## GeSb2Te4, sheet
GGA-PBEsol results
remark: doubtful
CBM depth below vacuum: 4.18 eV

## ScInSe2Te, freestanding sheet
GGA-PBEsol results
remark: doubtful
CBM depth below vacuum: 5.37 eV

## As2Se3, freestanding sheet, biaxially strained in plane by +0.8%
GGA-PBEsol results
CBM depth below vacuum: 3.81 eV

## ordered InGa0.5Al0.5Se3, freestanding sheet, biaxially strained in plane by +1.5%
HSE06 hybrid DFT results
CBM depth below vacuum: 4.06 eV